* Zr3Ru4Si4 in Immm: PBE shear modulus 86 GPa, Young's modulus 224 GPa
* V3Co in Pm-3n: PBE shear modulus 112.1 GPa, Young's modulus 286 GPa
* NbReGa8 in Pm-3m: r2SCAN shear modulus 65 GPa, Young's modulus 159 GPa
* hexagonal manganese arsenide: r2SCAN shear modulus 45 GPa, Young's modulus 110 GPa
* Cu3ScAl4O12 in Im-3: r2SCAN shear modulus 151 GPa, Young's modulus 374 GPa
* KAuI3 in P21/c, no spin: r2SCAN+rVV10 shear modulus 6 GPa, Young's modulus 17 GPa
* ScZr6In in Pmmn: r2SCAN shear modulus 42 GPa, Young's modulus 109 GPa
* Mn2Be3Si in R-3m: r2SCAN shear modulus 149.9 GPa, Young's modulus 305 GPa
* CsPdF5 in P-1: r2SCAN+rVV10 shear modulus 11 GPa, Young's modulus 29 GPa
* CoNiH2 in P4/mmm, NM calculation: r2SCAN shear modulus 78 GPa, Young's modulus 212 GPa
* PbZnF6 in R-3: r2SCAN+rVV10 shear modulus 18 GPa, Young's modulus 45 GPa
* Nb2VRe in Fm-3m: r2SCAN shear modulus 77.9 GPa, Young's modulus 208 GPa